First-principles data

zinc-blende AlAs ((110) biaxial strain, ε = -1.5%) was studied in r2SCAN, where its elastic strain energy equals 5.272 meV/atom and its average in-plane stress (tensile positive) equals -2.479 GPa.